Calculated properties

Compound  Symmetry  Case  Functional  Remark  Result
Ru2Al3  I4/mmm  Co on Al's site, the 2a Al site  DFT (r2SCAN)  it's magnetic in only some functionals  Ω_rel (supercell size: 245 sites) -1.0 Å³; shortest defect–Ru distance 2.63 angstrom; net atomic charge of the Co defect atom from Bader analysis 0.32 e; on-site magnetic moment of the Co point defect, component along the net moment of the supercell 2.19 μ_B
4H-SiC  -  complex formed by the H interstitial and a Cl atom occupying a C lattice site (H_i–Cl_C), ground-state structure at each charge state q  DFT (r2SCAN)  not checked against measurements  relaxation volume of the defect with charge 0 15.2 Å³; slope of the defect formation energy versus biaxial strain in the (001) plane (tensile positive) for charge state 0 -411 meV/%; rate of change of the formation energy with uniaxial-stress tensile strain along [100], q = 0, lowest value over orientations -179 meV/%; strain derivative of the defect formation energy for uniaxial stress along [100] (tensile strain positive), charge state 0, maximum over defect orientations -135 meV/%
C54 TiSi2  Fddd  interstitial O, in the lowest form on its migration path  DFT (r2SCAN)  a rival form or path lies close; not checked against measurements  defect relaxation volume 8.7 Å³
cubic In2O3  -  Se atom occupying an O lattice site (Se_O), ground-state structure at each charge state q  DFT (r2SCAN)  not checked against measurements  relaxation volume of the defect with charge 0 18.0 Å³; min. slope of formation energy vs. (001) biaxial tensile strain across orientational variants of the defect, charge 0 -222 meV/%; maximum dE_f/dε over defect orientations for biaxial tensile strain in the (001) plane, charge state 0 -142 meV/%; rate of change of the formation energy with uniaxial-stress tensile strain along [110], q = 0, lowest value over orientations -130 meV/%; strain derivative of the defect formation energy for uniaxial stress along [110] (tensile strain positive), charge state 0, maximum over defect orientations -11 meV/%